formula & system & functional & result \\
\hline
intermediate that forms as HCl cleaves the Sc–N bond of an aqueous ScCl2(H2O)-NHSc(OH)2(H2O) cluster representing ScN & 3 further explicit waters, etchant at 1 mol/L, its parts already together, a path on which the metal first binds the new group; at this point: with the bond whole and a new group other than water on the metal & B3LYP-D4/C-PCM & scandium–nitrogen separation along the bond to the leaving group 2.214 Å \\
ScCl2(H2O)-NHSc(OH)2(H2O) cluster model of ScN at the first transition state of scandium–nitrogen bond scission by HF2⁻ in water & 3 further explicit waters, etchant at 1 mol/L, a path on which the metal first binds the new group; at this point: Sc-F forms & B3LYP-D4/C-PCM & scandium–nitrogen separation along the bond to the leaving group 2.194 Å; modulus of the imaginary frequency ωi 132 cm^-1; d(Sc–F) of the forming bond 2.661 Å; angle between the incoming and leaving groups at the reaction center 79 ° \\